Calculated properties

W at the Σ3(111)[1$\bar{1}$0] symmetric tilt CTB of fcc Ir, 1.3 solute atoms per nm² | DFT-PBEsol (remark: the same calculation in r2SCAN missed its lab check) | lowest segregation energy E$_{seg}$,min with respect to the most stable solute site in bulk Ir (negative if bound) -0.08 eV